Simulation summary

## LaYCo4Au4As4 (space group Pm)
DFT (PBEsol) results
mean separation ⟨d⟩ between yttrium and its 14 closest neighbors: 3.040 Å
mean separation ⟨d⟩ between lanthanum and its 14 closest neighbors: 3.183 Å